DFT results

[r²SCAN+rVV10] amorphous MgAl2O4 network, one Ar atom, at one cell's bottleneck, in a ring of 4 Al, 1 Mg and 5 O atoms, centred 1.12 Å from the nearest atom of the undisturbed glass, closest contact Ar to Al 2.24 Å, at the transition state (remark: a learned potential made the glass; bonds of the glass change; a lower path may be missing): atoms-in-molecules (AIM) charge on argon = -0.07 e, largest single-atom displacement of the glass network = 2.99 angstrom, strain energy E_strain of the host glass = 1.82 eV, host distortion energy retained after the gas is removed = 0.79 eV
[r²SCAN+rVV10] amorphous Ta3N5, one Ar atom, at one cell's bottleneck, in a ring of 5 Ta and 5 N atoms, centred 1.58 Å from the nearest atom of the undisturbed glass, closest contact Ar to N 2.49 Å, at the transition state (remark: a learned potential made the glass; bonds of the glass change; a lower path may be missing): atoms-in-molecules (AIM) charge on argon = -0.08 e, largest single-atom displacement of the glass network = 1.74 angstrom, strain energy E_strain of the host glass = 3.98 eV
[r2SCAN meta-GGA] additional Ar atom in a-Ta4N5, in one cell, at the highest saddle of the easiest endless path, with nearby atoms Ta 2.41, N 2.42, N 2.46, N 2.46, Ta 2.47, N 2.49, N 2.60, N 2.65, Ta 2.79, Ta 2.85, Ta 2.88, Ta 3.06 Å away (remark: a learned potential made the glass): Ar net atomic charge (Bader partitioning) = -0.16 e, approx. partial volume V_Ar = 13.7 Å³, max. host atom displacement (N moves most) = 0.86 angstrom
[r²SCAN+rVV10] amorphous La2Si2O7 network, one Ar atom, at one cell's bottleneck, in a ring of 3 La, 2 Si and 5 O atoms, centred 1.73 Å from the nearest atom of the undisturbed glass, closest contact Ar to La 2.68 Å, at the transition state (remark: a learned potential made the glass; bonds of the glass change; one of the path's saddles is unconfirmed, so the barrier may be too low): atoms-in-molecules (AIM) charge on argon = -0.02 e, largest single-atom displacement of the glass network = 1.50 angstrom, strain energy E_strain of the host glass = 1.58 eV
[r2SCAN meta-GGA] Ti (space group P63/mmc), Ar migration by the interstitial mechanism, at the highest saddle for diffusion within the (001) plane, Ar next to 6 Ti, host Ti displaced off the lattice sites: partial charge on argon from Bader analysis = -0.60 e, Ar Bader volume = 16.2 Å³
[r²SCAN+rVV10] amorphous HfAl2O5, one Ar atom, at one cell's bottleneck, in a ring of 4 Al, 2 Hf and 6 O atoms, centred 1.37 Å from the nearest atom of the undisturbed glass, closest contact Ar to Al 2.30 Å, at the transition state (remark: a learned potential made the glass; bonds of the glass change; the top is approximate, as no saddle converged): atoms-in-molecules (AIM) charge on argon = -0.06 e, largest single-atom displacement of the glass network = 1.17 angstrom, strain energy E_strain of the host glass = 3.31 eV
[r2SCAN meta-GGA] cubic W (space group Im-3m, no. 229), one argon atom captured by a single vacancy, Ar in 14-fold W coordination: partial charge on argon from Bader analysis = -0.30 e, Ar Bader volume = 13.8 Å³